Computed values

Task: estimate the DFT-r2SCAN result for H_i point defect near the interface of a-ZrO2 on a-Al2O3 (2.7 Å into the amorphous Al2O3 from interface 1, bonded to 1 O at charge +1, bonded to 1 Al at charge -1) (remark: one site in one model; one charge is only metastable; the same calculation in HSE06 missed its lab check).
Answer: ε(+1/0) − E_VBM, a-ZrO2 4.91 eV